Calculated properties

Al2S2Se quintuple layer of α-In2Se3 type (S-Al-Se-Al-S from the top), uniform polarization reversal at fixed lattice by r²SCAN+rVV10 (remark: not checked against measurements) → ferroelectric switching barrier 80.29 meV per 5-atom cell
Ga2SSe2 quintuple layer of α-In2Se3 type (Se-Ga-S-Ga-Se from the top), uniform polarization reversal at fixed lattice by HSE06 on r²SCAN+rVV10 geometries (remark: not checked against measurements; not at this method's own saddle) → ferroelectric switching barrier 3.65 meV per 5-atom cell